| Crystal | Symmetry | System | Functional | Result | experiment |
|---|---|---|---|---|---|
| Pb4SOSeTe | Pm | - | rVV10 | calculated density 7.498 g/cc; mean nearest-neighbour distance 2.681 angstrom; lattice parameter a 4.429 angstrom; length of lattice vector b 4.297 angstrom; c-axis lattice parameter 12.69 angstrom; cell angle beta (conventional cell) 96.29 ° | - |
| MgGa2N2F2 | No. 216 | - | DFT-r2SCAN | calculated density 4.536 g/cc; mean nearest-neighbour distance 1.987 angstrom; lattice parameter a 8.763 angstrom; mean distance d_avg of the 3 nearest atoms from the Ga site 1.962 angstrom | - |
| In4B3P7 | No. 8 | - | DFT-PBE | calculated density 4.419 g/cc; mean nearest-neighbour distance 2.177 angstrom; lattice parameter a 16.84 angstrom; length of lattice vector b 3.693 angstrom; c-axis lattice parameter 9.291 angstrom; cell angle beta (conventional cell) 112.8 ° | - |
| Pb3Ge | No. 12 | - | DFT-PBEsol | calculated density 10.59 g/cc; mean nearest-neighbour distance 3.092 angstrom; lattice parameter a 11.15 angstrom; length of lattice vector b 10.97 angstrom; c-axis lattice parameter 3.559 angstrom; cell angle beta (conventional cell) 90.16 ° | - |
| BaAl2TiO6 | No. 155 | - | DFT-PBE | calculated density 4.973 g/cc; mean nearest-neighbour distance 1.932 angstrom; lattice parameter a 5.346 angstrom; c-axis lattice parameter 13.56 angstrom; mean distance d_avg of the 3 nearest atoms from the Ti site 1.901 angstrom | - |
| Cs5RbBr6 | No. 10 | - | DFT-PBE | calculated density 4.101 g/cc; mean nearest-neighbour distance 3.745 angstrom; lattice parameter a 9.753 angstrom; length of lattice vector b 4.360 angstrom; c-axis lattice parameter 12.34 angstrom; cell angle beta (conventional cell) 108.4 ° | - |
| Y3Au3Sb4 | No. 220 | -1.2% isotropic strain within the (001) plane | DFT-r2SCAN | calculated density 9.318 g/cc; mean nearest-neighbour distance 2.840 angstrom; shortest Sb–neighbor distance in the first coordination shell 2.763 angstrom; largest Sb–ligand distance in the first coordination shell 2.783 angstrom; ε⊥ (normal to the (001) plane) 1.024 % | unstrained Y3Au3Sb4 (I-43d): density 9.35 g/cm³ (directly measured density) |
| HCrO2 | No. 63 | - | DFT (LDA) | calculated density 4.345 g/cc; mean nearest-neighbour distance 1.580 angstrom; lattice parameter a 2.954 angstrom; length of lattice vector b 11.48 angstrom; c-axis lattice parameter 3.832 angstrom; mean distance d_avg of the 6 nearest atoms from the Cr site 1.964 angstrom | HCrO2 (bracewellite, Pnma): density 4.286 g/cm³ (calculated from X-ray cell) |